DFT results

Crystal, Space group, Theory, Average volume per atom [Å³ per atom]
Cr2 Tl1, "I4/mmm, #139", GGA-PBEsol, 15
Nb2 Ta1, "Cmmm, #65", r²SCAN, 18